Simulation summary

formula & system & method & remark & result \\
\hline
reaction AlH3(N(CH3)3)* → AlH2(N(CH3)3)* + H* on Ir(111) precovered with 1.9 hfac per nm² & 1.61 nm² cell, hfac: hexafluoroacetylacetonate & harmonic transition-state theory on rev-vdW-DF2 & this method missed its lab check on clean surfaces' barriers; may be too fast, as any rise to the separated fragments isn't counted & log10 of the reactive sticking coefficient at 300 °C, neglecting site blocking by the layer 0.0 \\
surface reaction CH$_{3}$CH$_{2}$OH* → CH$_{3}$CHOH* + H* over Ru(0001) at a chd coverage of 1.9 per nm² & 1.59 nm² cell, chd: 1,3-cyclohexadiene & harmonic transition-state theory on RPBE//rev-vdW-DF2 & any barrier to entering the layer is left out & log10 of the reactive sticking coefficient at 300 °C, neglecting site blocking by the layer -13.9 \\
Mo((CH$_{3}$)$_{3}$CN)2Cl$_{2}$* → Mo(CH$_{3}$C(CH$_{2}$)(CH$_{3}$)N)((CH$_{3}$)$_{3}$CN)Cl$_{2}$* + H* on Mo(110) with 14.3 Al nm⁻² preadsorbed & 1.75 nm² cell & harmonic transition-state theory on optB88-vdW//rev-vdW-DF2 & the same calculation in rev-vdW-DF2 missed its lab check on clean surfaces' barriers; may be too fast, as any rise to the separated fragments isn't counted & reactive sticking coefficient at 300 °C (log10) 0.0 \\
Ti(N(CH$_{3}$)$_{2}$)4* -> Ti(N(CH$_{3}$)$_{2}$)3* + N(CH$_{3}$)$_{2}$* on Si-terminated C54-TiSi$_{2}$(111) with 13.2×10¹⁴ H cm⁻² preadsorbed & 1.82 nm² cell & harmonic transition-state theory on optB88-vdW//rev-vdW-DF2 & the same calculation in rev-vdW-DF2 missed its lab check on clean surfaces' barriers; the layer has a lower arrangement that the search missed; the surface itself rearranges; counts from the reactant's rearranged layer; the top may be too high, as its layer is in a higher form than the reactant's; the search may have missed a lower arrangement of the layer; may include a further rebuilding of the surface; any barrier to entering the layer is left out; may be too fast, as any rise to the separated fragments isn't counted & log10 of the reactive sticking coefficient at 300 °C, neglecting site blocking by the layer -10.3 \\
reaction Rh(CH2CHCHCH2)(Cp)* → Rh(CH2CHCHCH)(Cp)* + H* on Rh(111) precovered with 1.9 (Cp) per nm² & 1.57 nm² cell & harmonic transition-state theory on r2SCAN+rVV10//rev-vdW-DF2 & the same calculation in rev-vdW-DF2 missed its lab check on clean surfaces' barriers; the slab's lower magnetic state isn't used; may be too fast, as any rise to the separated fragments isn't counted & log10 of the reactive sticking coefficient at 300 °C, neglecting site blocking by the layer 0.0 \\
elementary step Si$_{2}$Cl$_{6}$(ads) → SiCl$_{2}$SiCl$_{3}$(ads) + Cl(ads) on NiSi(111) terminated by both Ni and Si, at a 1-dimethylamino-2-propoxide precoverage of 1.9 nm⁻² & 1.54 nm² cell, dmap: 1-dimethylamino-2-propoxide & harmonic transition-state theory on RPBE//rev-vdW-DF2 & the layer has a lower arrangement that the search missed; the saddle is mainly another motion than the bond's breaking; may be too fast, as any rise to the separated fragments isn't counted & log10 of the reactive sticking coefficient at 300 °C, neglecting site blocking by the layer -21.0 \\
the reaction HF* → F* + H* on Si-terminated NbSi2(10-12) precovered with 16.3 F per nm² & 1.53 nm² cell & harmonic transition-state theory on rev-vdW-DF2 & this method missed its lab check on clean surfaces' barriers; the layer has a lower arrangement that the search missed; the barrier may be too high, as the path starts above the reactants' lowest state; the surface itself rearranges; the layer rearranges into a higher form than its reference, and a lower one may exist; may include a further rebuilding of the surface & log10 of the reactive sticking coefficient at 300 °C, neglecting site blocking by the layer -10.3 \\
CH$_{3}$CH(CH$_{2}$)CH$_{3}$ transfer from adsorbed CpAl(CH$_{3}$CH(CH$_{2}$)CH$_{3}$)2 to the Al/Ru-terminated RuAl(110) surface to leave adsorbed CpAl(CH$_{3}$CH(CH$_{2}$)CH$_{3}$) & - & harmonic transition-state theory on RPBE//rev-vdW-DF2 & the barrier may be too low, as DFT didn't follow the whole path & reactive sticking coefficient at 300 °C (log10) -7.0 \\
dissociation of adsorbed SiH$_{3}$CH$_{3}$ into adsorbed CH$_{3}$ and SiH$_{3}$ on the Si-terminated (112) surface of tetragonal WSi$_{2}$ carrying 8.0 Cl atoms per nm² & 1.24 nm² cell & harmonic transition-state theory on r2SCAN+rVV10//rev-vdW-DF2 & the same calculation in rev-vdW-DF2 missed its lab check on clean surfaces' barriers; the layer has a lower arrangement that the search missed; the surface itself rearranges; counts from the reactant's rearranged layer; the top may be too high, as its layer is in a higher form than the reactant's; may include a further rebuilding of the surface; only an estimate, as no saddle converged & log10 of the reactive sticking coefficient at 300 °C, neglecting site blocking by the layer -30.1 \\
Co(CH$_{2}$CHCH$_{2}$)(CO)$_{3}$(ads) → Co(CH$_{2}$CHCH$_{2}$)(CO)$_{2}$(ads) + CO(ads) on CoSi$_{2}$(111) (Si termination, Cl precoverage 8.1 nm⁻²) & 1.49 nm² cell & harmonic transition-state theory on r2SCAN+rVV10//rev-vdW-DF2 & the same calculation in rev-vdW-DF2 missed its lab check on clean surfaces' barriers; the layer rearranges into a higher form than its reference, and a lower one may exist; the barrier may be far too high, as the top wasn't joined to the reactant; any barrier to entering the layer is left out; no saddle, as the path falls straight to the products; may be too fast, as any rise to the separated fragments isn't counted & log10 of the reactive sticking coefficient at 300 °C, neglecting site blocking by the layer -6.4 \\
dissociation of adsorbed Al(CH$_{3}$)Cl$_{2}$ into adsorbed Al(CH$_{3}$)Cl and Cl on Al/Co-terminated CoAl(110) with 13.2 preadsorbed Al atoms per nm² & 0.91 nm² cell & harmonic transition-state theory on optB88-vdW//rev-vdW-DF2 & the same calculation in rev-vdW-DF2 missed its lab check on clean surfaces' barriers; the saddle has no imaginary mode on a rigid slab; may be too fast, as any rise to the separated fragments isn't counted; a reactant or product has no intact minimum; further bonds break past the saddle & reactive sticking coefficient at 300 °C (log10) 0.0 \\
reaction Cu(dmap)2* → Cu(CH$_{3}$N(CH$_{3}$)CH$_{2}$CH(CH$_{2}$)O)(dmap)* + H* on Al-terminated θ-CuAl$_{2}$(001) precovered with 2.7 CH$_{3}$CH(CH$_{2}$)CH$_{3}$ per nm² & 1.83 nm² cell, dmap: 1-dimethylamino-2-propoxide & harmonic transition-state theory on rev-vdW-DF2 & this method missed its lab check on clean surfaces' barriers; the surface itself rearranges; the layer rearranges into a higher form than its reference, and a lower one may exist; the search may have missed a lower arrangement of the layer; any barrier to entering the layer is left out; may be too fast, as any rise to the separated fragments isn't counted & log10 of the reactive sticking coefficient at 300 °C, neglecting site blocking by the layer 0.0 \\